Calculated properties

Within HSE, LiCaCrF6 in P-31c is found to have an electronic permittivity of 2.16, a refractive index of 1.47, a birefringence of 0.010, a reflectance below the gap of 0.036 and an electronic polarisability of 7.29 Å³ per formula unit.
Rb2Bi2Se3O9F2 in Cm, No. 8 was studied in HSE, where its electronic permittivity equals 3.41, its refractive index equals 1.85, its birefringence equals 0.116, its reflectance below the gap equals 0.088 and its electronic polarisability equals 32.3 Å³ per formula unit.
Within HSE, TiGeO4 in Cmmm, No. 65 is found to have an electronic permittivity of 4.88, a refractive index of 2.21, a birefringence of 0.224, a reflectance below the gap of 0.142 and an electronic polarisability of 7.99 Å³ per formula unit.
antifluorite rubidium oxide was studied in HSE, where its electronic permittivity equals 2.97, its refractive index equals 1.72, its birefringence equals 0.000, its reflectance below the gap equals 0.071 and its electronic polarisability equals 7.09 Å³ per formula unit.
Within HSE, Zn2GeS4 in I-42m, No. 121 is found to have an electronic permittivity of 5.16, a refractive index of 2.27, a birefringence of 0.039, a reflectance below the gap of 0.151 and an electronic polarisability of 20.6 Å³ per formula unit.
Within r2SCAN and HSE06, calcium copper oxychloride (Ca2CuO2Cl2) in I4/mmm, No. 139 is found to have an electronic permittivity of 3.74, an ionic permittivity of 8.22, a refractive index of 1.93, a birefringence of 0.117, a reflectance below the gap of 0.101 and an electronic polarisability of 12.9 Å³ per formula unit.
RuCa6N5 in Cmcm, No. 63 was studied in HSE, where its electronic permittivity equals 5.44, its refractive index equals 2.33, its birefringence equals 0.146, its reflectance below the gap equals 0.160 and its electronic polarisability equals 29.9 Å³ per formula unit.
Within HSE, Ba7PtB6O18 in R-3, No. 148 is found to have an electronic permittivity of 3.25, a refractive index of 1.80, a birefringence of 0.018, a reflectance below the gap of 0.082 and an electronic polarisability of 48.1 Å³ per formula unit.